Calculations on a Mo atom (in F5Mo; bonded to 5 F, and to Ru of the surface) of reacted MoF6 (split into F5Mo (on Al and Ru) and F (on Al and Ru)) on RuAl(110) (clean surface) (coverage 1.00 per nm²) with RPBE ΔSCF on r2SCAN+rVV10 geometries (remark: not checked against measurements; other products may be lower; less sure for a transition metal in a compound) yield a ΔBE(Mo 3d5/2) vs. Mo bonded to 6 F in gas-phase MoF6, after adding the work function Φ of the adsorbate-free surface of -8.43 eV.
With DFT-r2SCAN, we obtain for La-Nb co-doped Pbcn HfO2 (6.25 cat.% La, 6.25 cat.% Nb) (stress-free, one quasi-random Hf28La2Nb2O64 cell) (remark: not checked against measurements) a shortest edge length of the pseudo-cubic unit cell of 4.952 Å, a median of the three pseudocubic lattice parameters of 5.236 Å and a longest pseudocubic lattice parameter of 5.748 Å.
With PBEsol (partly with r2SCAN force constants) + T-matrix and Boltzmann transport, we obtain for a platinum-for-silicon substitution (Pt_{Si}) in 3C-SiC (charge +2, no free-carrier scattering, 1e20 defects/cm³) (remark: the same calculation in r2SCAN missed its lab check on dopants that give free carriers; the defect's scattering is probably a little low; from a small supercell, whose images affect the defect strongly) a phonon thermal conductivity k_ph at room temperature for a Casimir length of 20 nm of 29.4 W/(m·K), a phonon thermal conductivity k_ph at room temperature for a Casimir length of 100 nm of 63.6 W/(m·K) and a phonon thermal conductivity k_ph at room temperature for a Casimir length of 1000 nm of 97.3 W/(m·K).
With rev-vdW-DF2 on r2SCAN+rVV10 geometries, we obtain for one HCl molecule in a-SiO2 (1 OH per 6 Si, Si36O75H6 supercell) (at one cell's bottleneck, centred 2.42 Å from the nearest atom of the undisturbed glass, closest contact H to O 2.29 Å) (remark: not checked against measurements; the glass is a bond-switching model; a lower path may be missing) a permeation barrier (highest point on the lowest-barrier path through the glass, relative to the free gas) of 0.44 eV and a percolation barrier for diffusion through the glass, measured from the deepest site of 0.98 eV.
Calculations on the gas-phase dissociation MoH2F → MoHF + H with B2GP-PLYP-D3(BJ)//ωB97X-D3(BJ) (remark: not checked against measurements) yield a bond dissociation energy at 0 K of 2.51 eV.
With transition-state theory on ωB97M-V//r2SCAN+rVV10, we obtain for the reaction Mo(MeCp)(CO)2(NO) → Mo(MeCp)(CO)(NO)* + CO (Mo(MeCp)(CO)2(NO) = dicarbonyl(methylcyclopentadienyl)(nitrosyl)molybdenum) at a full inhibitor layer of bis(dimethylamino)dimethylsilane (bound by SiMe2(NMe2)2 + H* → SiC4H12N* + C2H7N; 1.8 per nm²), less one molecule per cell, on amorphous Al2O3 surface bearing 7.2 OH groups per nm² (1.11 nm² cell, gas at 10 Pa) (remark: not checked against measurements; an unconfirmed saddle; one patch of a glass that a learned potential made; the slab has a lower form; with estimated vibrations) a k_B T² d ln k/dT for the reaction from the adsorbed state at 250 °C of 1.23 eV, a log10 of the first-order rate constant for reaction of the adsorbed species, in s⁻¹, at 250 °C of 1.3, a log10 of the back-reaction rate constant in s⁻¹ at 250 °C of 3.3 and a log10 of the reaction probability per surface collision at 250 °C of -6.3.
Calculations on gaseous AgO (name: silver monoxide) with ωB97M-V//ωB97X-D3(BJ) yield a lowest-energy spin multiplicity of 2.
With ωB97X-D3(BJ), we obtain for gaseous XeF2⁺ (doublet, cation of: xenon difluoride) a q_Hirshfeld(Xe) of 1.09 e, a Hirshfeld charge per F atom of -0.05 e, a Hirshfeld spin population on the Xe atom of 0.45 and a spin population (Hirshfeld) of each fluorine atom of 0.27.
With HSE06 on r2SCAN geometries, we obtain for an O atom (bonded to 3 In at 2.06 to 2.17 Å) in amorphous In2O3 (a-In2O3) (defect-free, quenched sample 4) (remark: such values missed their lab check; a learned potential made the glass) a ¹⁷O quadrupolar coupling constant C_Q of 3.94 MHz.
With B3LYP-D4/C-PCM, we obtain for the aqueous cleavage of the Si-O bond of Si(OSiH3)3-OH (a cluster model of SiO2) by OH⁻ (3 further explicit waters, etchant at 1 mol/L, associative path) (remark: this method missed its lab check) a Gibbs free energy increase at 25 °C between the two points that define the ωB97M-V barrier of 82.1 kJ mol⁻¹.
Calculations on Al-doped rutile TiO2 with 2 Al replacing Ti and 1 O vacancy per 8 formula units (lowest arrangement found, (101) film at -2% biaxial strain, space group P1, the ideal rutile cell's axes, single domain at 0 K and fixed strain) with DFT (LDA) (remark: the same calculation in r2SCAN+rVV10 missed its lab check; undoped rutile TiO2 comes out much too soft) yield an out-of-plane differential permittivity averaged over fields from −1 to +1 MV/cm of 56.7, a P_ind normal to the film (E = 1 MV/cm, stiffer sense) of 4.84 μC/cm² and an energy stored per unit volume at a through-thickness field of 1 MV/cm of the stiffer polarity of 2.38 J/cm³.
With HISS, we obtain for a silver-for-titanium substitution (Ag_{Ti}) in rutile TiO2 (net spin 1 μB at charge 0 and 0 μB at charge -1, in a metastable form at charge 0) (remark: the spin is unsure; depends on the cell's size; such barriers missed their lab check, and real ones can be far lower) an activation barrier for capture of an electron at charge 0, Marcus model of 1.26 eV.